YSc2CBi (space group P2/m) by DFT-r2SCAN -> lattice parameter a 4.594 Å, b 4.595 Å, lattice parameter c 4.903 Å
orthorhombic cobalt chromate (CoCrO4) (space group Cmcm), (110) facet, 13.4 Å thin film by r2SCAN+rVV10 -> CBM depth below vacuum 4.6 eV
HfZrZn4, (100) film, about 8 Å thick ({11-20} on the underlying hexagonal axes), with Li for the outermost Zn by DFT-r2SCAN -> DOS near EF (about ±0.2 eV) 0.951 states/eV per atom
HfFe2Ge (space group Fm-3m) by DFT-PBEsol -> bulk modulus B0 217 GPa
monoclinic Hf2ZrO (space group C2) by LAK -> DOS near EF (about ±0.4 eV) 0.505 states/eV per atom
cubic IrPTe(001) (space group P213), 12.0 Å thin film by PET-OMAD-S (machine-learned potential) -> surface energy σ 1.2 J/m^2
monoclinic Ta7Se12 (space group C2/m), isolated sheet, 1L by rVV10 -> enthalpy of formation -0.6 eV per atom
cubic americium phosphide (AmP) (space group Fm-3m) by HISS -> total magnetic moment per atom 3.0 μB per atom
rhombohedral Ti4Ru(10-10) (space group R-3m), 7.7 Å thin film by DFT-HSE06 -> DOS near EF (about ±0.2 eV) 0.513 states/eV per atom
orthorhombic Ba3Mg6Pt3Ag2Au (space group Fmm2) by DFT-HSE06 -> enthalpy of formation -0.6 eV per atom
orthorhombic ScPdSi(001) (space group Pnma), 3.7 Å thin film by DFT-r2SCAN -> average nearest-neighbor distance 2.483 Å, z_max − z_min of the slab's atomic positions 2.323 Å, shortest interatomic contact 2.385 Å
monoclinic Hf4Ta2NbC7 (space group C2/m) by SCAN (remark: doubtful: it includes the strain energy of another functional's geometry) -> E_mix (ref. Hf4Nb3C7 and Hf4Ta3C7, both C2/m) -0.904 meV/atom
alpha-cerium dicarbide(110), 13.1 Å thin film by DFT-r2SCAN -> average nearest-neighbor distance 1.703 Å, z_max − z_min of the slab's atomic positions 10.75 Å, shortest interatomic contact 1.292 Å
Sn3PtS4Se4 (space group Pm), Sb substituting for Sn (next to 3 S and 3 Se), 1 in 6 by DFT-r2SCAN -> calculated widest band gap in the vicinity of the Fermi level 0.704 eV, calculated HOMO-LUMO gap 0.000 eV
trigonal BaLaAl2Ge2 (space group P-3m1) by MS-PBEl -> DOS near EF (about ±0.2 eV) 0.408 states/eV per atom
ScZrIrAg (space group F-43m), neutral Sc-on-Ag antisite, 32-atom cell, from the pure elements by mBEEF -> formation energy E_f 0.9 eV
tiemannite (mercury selenide), Cu_Hg center, substituted fraction x = 1/16 by vdW-DF-C09 -> energy of substitution 0.7 eV
hexagonal Sr4Pd5Zn3 (space group P-6m2), In_Zn center (site 2 of 2), substituted fraction x = 1/9 by OFR2 (remark: doubtful: it includes the strain energy of another functional's geometry) -> energy of substitution -0.1 eV
Cd2Zn4S3Se3 (space group Pm), neutral S vacancy (site 2 of 3), 24-atom cell by HISS -> calculated widest band gap in the vicinity of the Fermi level 2.217 eV, calculated HOMO-LUMO gap 2.217 eV
hexagonal Hf4AuZnN2 (space group P-6m2) by DFT-HSE06 (remark: doubtful: it includes the strain energy of another functional's geometry) -> enthalpy of formation -1.0 eV per atom
Fr5RbH2Cl4 (space group Cm), close pair by DFT-r2SCAN -> energy of the pair relative to the two isolated defects -0.022 eV
ScZn2Ga (space group P4/mmm), Pb substituting for Ga, 1 in 8 by DFT-r2SCAN -> lattice parameter a 4.034 Å, lattice parameter c 4.126 Å, average bond length at the dopant site (12 nearest neighbors) 2.967 Å, change in average atomic volume 2.133 %
hexagonal TaRu3(0001) (space group P63/mmc), 8.7 Å thin film by DFT-r2SCAN -> electron work function 4.5 eV
monoclinic magnesium oxalate (MgC2O4) (space group P21/c), V_O^× center (3-fold site), pure-element reservoirs, 28-atom supercell by revTPSS (remark: doubtful: it includes the strain energy of another functional's geometry) -> formation energy E_f 5.1 eV
La6InSn2 (space group P-62m), (10-10) surface, 22.6 Å film by DFT (LDA) -> electron work function 2.9 eV
Ag5In2Sn2 (space group P-1), (010) surface, 10.1 Å film by HISS -> calculated band gap Eg 0.0 eV
rhombohedral NiPbF6 (space group R-3) by DFT-PBEsol -> total magnetic moment per atom 0.2 μB per atom
monoclinic Nb6C5 (space group C2/m), In_Nb center (site 1 of 2), substituted fraction x = 1/18 by SG4 (remark: doubtful: it includes the strain energy of another functional's geometry) -> energy of substitution 4.7 eV
In7GaSe5S3 (space group Pm), sheet, 1 layer by r2SCAN+D3(BJ) -> cleavage energy 0.3 J/m^2
Mg2VI6 (space group P-31m), sheet, 1 layer by r2SCAN+D3(BJ) (remark: doubtful) -> hole effective mass mh* harmonically averaged over directions 3.002 m_0
Cs7KCd4Pb4 (space group Cm), close pair by DFT-r2SCAN -> energy of the pair relative to the two isolated defects 0.051 eV
triclinic Ta9As2Te16 (space group P1), two solute atoms near each other by rMS-RPBEl (remark: doubtful: it includes the strain energy of another functional's geometry) -> energy of the pair relative to the two isolated defects 0.171 eV